According to r²SCAN, La3Pt8Sb (R3m) has a total DOS at the Fermi energy calculated with SOC of 0.53 per eV per atom.

At the r²SCAN level, AlGa3Pt2Sc2 (Cm) shows a total DOS at the Fermi energy calculated with SOC of 0.36 per eV per atom.